Simulation summary

Task: estimate the r2SCAN result for Ag2Cu2La3 [C2/m, #12].
Answer: real permittivity ε′ at 633 nm -9.2 and ε″(633 nm) 10

Task: estimate the r2SCAN result for Cu6YZn6 [Immm, #71].
Answer: real permittivity ε′ at 633 nm -16 and ε″(633 nm) 13